Ba8Zr3Sb4O24(102) surface [I4/mmm] | r²SCAN | surface energy γ 1.44 J/m²
VCo(221) surface [Pm-3m] | r²SCAN | electron work function 4.05 eV
Ba2BiO4 [I4/mmm], (211) surface | r²SCAN | electron work function 3.24 eV
BaZnAsF [P4/nmm] | r²SCAN+rVV10 | volume per atom 21.0 Å³ per atom
Na2Sn [Cmcm] | Eliashberg theory (on r²SCAN's linear response, with PBEsol's spin-orbit correction) | linear specific heat coefficient γel (r2SCAN, incl. any SOC correction) 3.22 mJ/(mol K²) | r2SCAN superconducting critical temperature from the anisotropic Eliashberg equations with any spin–orbit coupling (SOC) correction applied 0.5 K | electron-phonon coupling strength from r²SCAN with any correction for spin-orbit interaction 0.45 | r2SCAN superconducting transition temperature from isotropic Eliashberg theory including any spin-orbit correction 0.4 K | clean-limit λL (r2SCAN, SOC-corrected where applicable) 107 nm | intrinsic coherence length ξ0 (r²SCAN, SOC-corrected where applicable) 1064 nm
antiperovskite Sc3InC [Pm-3m] | r²SCAN | calculated density 4.64 g/cm^3 | energy relative to the most stable decomposition products -177 meV/atom | cohesive energy 5.23 eV per atom | electronic density of states at the Fermi level N(EF) 0.07 per eV per atom
SrHg3 [P63/mmc] | r²SCAN | formation energy -0.47 eV per atom
orthorhombic Y2TiO5 | r²SCAN | minimum VB1–VB2 splitting over states near the VBM 0.00 eV | smallest principal effective mass of holes 1.37 m0 | energy separation between the VBM and the opposite-spin valence band edge 0.00 eV | energy separation between the highest and second-highest valence bands at the VBM k-point 0.02 eV